- LiIn2BiSeS (space group Imm2): PET-OMAD-S (machine-learned potential) volume 28 Å^3/atom
- Cd5SeTe4 (space group I-4): Stillinger-Weber (force field) volume 33 Å^3/atom
- Sc4C2F3 (space group P-3m1): rVV10 volume 13 Å^3/atom
- Co2Cu5 (space group R-3m): r2SCAN volume 11 Å^3/atom
- RbCdBiBrCl5 (space group P1): PET-OMAD-S (machine-learned potential) volume 34 Å^3/atom
- Cu2CdSiS2Se2 (space group P1): PET-MAD-S 1.6+D3(BJ) (machine-learned potential) volume 20 Å^3/atom
- K2MnF5 (space group P4/mmm): PBEsol (remark: not the ground state) volume 17 Å^3/atom
- Cd3SeTe2 (space group Cc): r2SCAN volume 33 Å^3/atom
- Sc6As4TeS (space group C2/m): HSE12s volume 21 Å^3/atom
- Mg5Pt2 (space group C2/c): r2SCAN volume 19 Å^3/atom
- V5Ir4Pt (space group P4/mmm): PBEsol volume 14 Å^3/atom
- TlTaF6 (space group R-3m): SevenNet-0 (machine-learned potential) volume 18 Å^3/atom